Simulation summary

## InGaZnO₄ (amorphous, low density, 5.24 g/cm³), O atom (bonded to 1 Ga and 2 Zn; 2.87 Å from the defect) at interstitial H (charge -1; as H on metal; nearest metals Zn at 1.6 Å, Zn at 1.8 Å, Zn at 3.3 Å, Ga at 3.4 Å and Ga at 3.7 Å)
r2SCAN results
remark: not checked against measurements; a learned potential made the glass; usually not the lowest form at this charge; without the cell's charged background, about 0.2 eV higher per unit of positive charge; with the core hole its sign may differ
initial-state O 1s binding-energy shift (relative to its element's mean in the defect-free film): -0.10 eV
initial-state O 1s binding-energy shift (relative to the same atom without the defect): 0.08 eV

## amorphous In-Ga-Zn oxide (In:Ga:Zn = 1:3:2), O atom (bonded to 1 In and 2 Ga; 3.88 Å from the defect) at an O vacancy (charge 0; the missing O was bonded to 3 Ga; nearest metals Ga at 1.4 Å, Ga at 1.7 Å, Ga at 2.1 Å, Ga at 3.5 Å and Ga at 3.5 Å)
r2SCAN results
remark: not checked against measurements; a learned potential made the glass; with the core hole its sign may differ
initial-state O 1s binding-energy shift (relative to its element's mean in the defect-free film): -0.23 eV
initial-state O 1s binding-energy shift (relative to the same atom without the defect): -0.07 eV

## a-InGaZnO (In:Ga:Zn = 10:1:1), O atom (bonded to 4 In; 3.01 Å from the defect) at interstitial H (charge -1; as H on metal; nearest metals In at 1.9 Å, In at 2.2 Å, In at 2.6 Å, In at 3.2 Å and In at 3.3 Å)
r2SCAN results
remark: not checked against measurements; a learned potential made the glass; usually not the lowest form at this charge; without the cell's charged background, about 0.2 eV higher per unit of positive charge; with the core hole its sign may differ
initial-state O 1s binding-energy shift (relative to its element's mean in the defect-free film): 0.23 eV
initial-state O 1s binding-energy shift (relative to the same atom without the defect): -0.06 eV

## amorphous In-Zn oxide (In:Zn = 1:3), O atom (neighbours Zn at 1.88 Å (which has 4 O), Zn at 2.02 Å (5 O), Zn at 2.06 Å (4 O), In at 2.32 Å (4 O); 3.4 Å from the defect) at an O vacancy (charge 0; the missing O was bonded to 1 In and 3 Zn; nearest metals Zn at 1.7 Å, In at 1.9 Å, Zn at 1.9 Å, Zn at 2.2 Å and Zn at 3.0 Å)
r2SCAN results
remark: not checked against measurements; a learned potential made the glass; it may ionize in a larger cell; with the core hole its sign may differ
initial-state O 1s binding-energy shift (relative to its element's mean in the defect-free film): -0.64 eV
initial-state O 1s binding-energy shift (relative to the same atom without the defect): -0.30 eV

## a-InGaZnO (In:Ga:Zn = 5:1:3), O atom (bonded to 3 In and 1 Zn; 3.56 Å from the defect) at an O vacancy holding one H (charge +1; as H on metal; the missing O was bonded to 2 In and 1 Zn; nearest metals In at 2.1 Å, In at 2.1 Å, Zn at 2.2 Å, In at 3.2 Å and Zn at 3.2 Å)
r2SCAN results
remark: not checked against measurements; a learned potential made the glass; without the cell's charged background, about 0.2 eV higher per unit of positive charge; with the core hole its sign may differ
initial-state O 1s binding-energy shift (relative to its element's mean in the defect-free film): -0.05 eV
initial-state O 1s binding-energy shift (relative to the same atom without the defect): -0.14 eV

## In-Zn-O in the amorphous phase (In:Zn at. ratio 1:5), O atom (bonded to 1 In and 3 Zn; 3.87 Å from the defect) at interstitial H (charge +1; as a hydroxyl; nearest metals Zn at 2.4 Å, Zn at 2.5 Å, Zn at 2.5 Å, Zn at 2.6 Å and Zn at 2.7 Å)
r2SCAN results
remark: not checked against measurements; a learned potential made the glass; includes a lasting rearrangement of the glass; without the cell's charged background, about 0.2 eV higher per unit of positive charge; with the core hole its sign may differ
initial-state O 1s binding-energy shift (relative to its element's mean in the defect-free film): 0.24 eV
initial-state O 1s binding-energy shift (relative to the same atom without the defect): 0.07 eV

## a-InGaZnO (In:Ga:Zn = 3:1:1), O atom (bonded to 2 In, 1 Ga and 1 Zn; 3.20 Å from the defect) at an O vacancy (charge +2; the missing O was bonded to 2 In and 2 Zn; nearest metals Zn at 2.2 Å, Zn at 2.7 Å, In at 2.9 Å, Ga at 3.1 Å and Ga at 3.1 Å)
r2SCAN results
remark: not checked against measurements; a learned potential made the glass; without the cell's charged background, about 0.2 eV higher per unit of positive charge; with the core hole its sign may differ
initial-state O 1s binding-energy shift (relative to its element's mean in the defect-free film): 0.43 eV
initial-state O 1s binding-energy shift (relative to the same atom without the defect): 0.22 eV

## a-InGaZnO (In:Ga:Zn = 3:1:2), O atom (bonded to 2 In and 1 Ga; 3.05 Å from the defect) at an O vacancy holding two H (charge 0; as two H on metals; the missing O was bonded to 2 In and 1 Ga; nearest metals Ga at 1.8 Å, In at 2.1 Å, In at 2.4 Å, Ga at 3.4 Å and Zn at 3.5 Å)
r2SCAN results
remark: not checked against measurements; a learned potential made the glass; with the core hole its sign may differ
initial-state O 1s binding-energy shift (relative to its element's mean in the defect-free film): -0.28 eV
initial-state O 1s binding-energy shift (relative to the same atom without the defect): 0.17 eV

## a-InGaZnO (In:Ga:Zn = 5:1:6), O atom (neighbours In at 2.09 Å (which has 4 O), In at 2.15 Å (5 O), In at 2.21 Å (5 O), In at 2.44 Å (6 O); 1.77 Å from the defect) at an O vacancy (charge +2; the missing O was bonded to 4 In; nearest metals In at 1.7 Å, In at 2.1 Å, In at 2.3 Å, In at 2.5 Å and Zn at 3.2 Å)
r2SCAN results
remark: not checked against measurements; a learned potential made the glass; includes a lasting rearrangement of the glass; without the cell's charged background, about 0.2 eV higher per unit of positive charge; with the core hole its sign may differ
initial-state O 1s binding-energy shift (relative to its element's mean in the defect-free film): 0.60 eV
initial-state O 1s binding-energy shift (relative to the same atom without the defect): 0.77 eV

## a-InGaZnO (In:Ga:Zn = 4:1:1), O atom (bonded to 3 In; 3.06 Å from the defect) at an O vacancy (charge 0; the missing O was bonded to 1 In, 1 Ga and 2 Zn; nearest metals Ga at 1.6 Å, In at 1.7 Å, Zn at 2.4 Å, Zn at 2.5 Å and Zn at 3.5 Å)
r2SCAN results
remark: not checked against measurements; a learned potential made the glass; with the core hole its sign may differ
initial-state O 1s binding-energy shift (relative to its element's mean in the defect-free film): -0.24 eV
initial-state O 1s binding-energy shift (relative to the same atom without the defect): 0.15 eV

## a-InGaZnO (In:Ga:Zn = 4:2:3), O atom (bonded to 1 In, 1 Ga and 1 Zn; 2.87 Å from the defect) at an O vacancy holding two H (charge +2; as one H on metal and a hydroxyl; the missing O was bonded to 1 In, 1 Ga and 2 Zn; nearest metals Ga at 1.8 Å, Zn at 2.1 Å, In at 2.5 Å, Zn at 2.9 Å and Zn at 3.5 Å)
r2SCAN results
remark: not checked against measurements; a learned potential made the glass; without the cell's charged background, about 0.2 eV higher per unit of positive charge; with the core hole its sign may differ
initial-state O 1s binding-energy shift (relative to its element's mean in the defect-free film): 0.37 eV
initial-state O 1s binding-energy shift (relative to the same atom without the defect): 0.10 eV